DFT results

- an N vacancy near the interface of Si4O5N2 on Si(001), 1.7 Å into the amorphous Si4O5N2 from interface 1, at a site bonded to 3 Si, Fermi level at the VBM of Si, against N2 molecules: r²SCAN (remark: one site in one model; not checked against measurements) formation energy of the defect with charge q = +1 4.03 eV